formula, symmetry, method, result
Al3InP2O10, P1, r²SCAN, mean distance from Al to its 5 nearest neighbours 1.916 Å
Zn2InAl2GaO8, Cm, GGA-PBE, mean distance from Al to its 5 nearest neighbours 1.945 Å; mean distance from Ga to its 5 nearest neighbours 1.936 Å